Simulation summary

formula	space group	functional	ΔE_f [eV per atom]
Hf2BO	Fd-3m	DFT (r2SCAN)	-1.71
MgAgPS4	I-4	r2SCAN+rVV10	-0.66
GaHgCa2	Pmc21	revTPSS	-0.48
W7OsSb16O48	P1	r2SCANh	-1.72
AlHf3C	Pm-3m	DFT (r2SCAN)	-0.54
In32Sn8GeS31	R3	HSEsol	-0.57
Ti2Sb3S4	P-1	r2SCAN+D4	-0.99
In7CuCo2	I4/mmm	r2SCAN+rVV10	0.00
Ga3IO8	P-421m	r2SCAN+rVV10	-1.41
V4Ba12O19	C2/m	DFT (r2SCAN)	-2.87
NaSr23MnW7N32	Cm	r2SCANh	-1.02
Zr9Li19CN17	Cm	DFT (r2SCAN)	-1.20
Sc7Ta2N7	P4/nmm	DFT (r2SCAN)	-1.87
Ir8Pb3Sr9O36	R3	DFT (r2SCAN)	-1.62
ZnGeN2	P-4m2	DFT (r2SCAN)	-0.29
Be2TaC2	P-3m1	DFT (r2SCAN)	-0.39
Cs3Mo2O8	C2/c	r2SCAN+U	-2.02
SnNi2Hf2	P42/mnm	DFT-PBEsol	-0.61
AlZn2	P4/nmm	DFT (r2SCAN)	0.02
K2MgS2	Ibam	DFT (r2SCAN)	-1.52
GaZn2CuTe4	I-42m	DFT (r2SCAN)	-0.45
Sb8Se9S3	P-1	r2SCAN+rVV10	-0.29
Ti2La2O7 pyrochlore	-	hybrid DFT (HSE06)	-3.43
Ba2Mo2O5HF7	P1	DFT (r2SCAN)	-2.90